Calculated properties

- rubidium potassium silver antimonide (RbKAgSb) (Ama2): HSE12 (remark: doubtful: it includes the strain energy of another functional's geometry) ΔH_mix relative to Rb2AgSb (Cmcm) and K2AgSb (Cmcm) 4.475 meV/atom
- potassium rubidium silver antimonide (K3RbAg2Sb2) (Pm): HSE06 (remark: doubtful: it includes the strain energy of another functional's geometry) ΔH_mix relative to Rb2AgSb (Cmcm) and K2AgSb (Cmcm) 2.712 meV/atom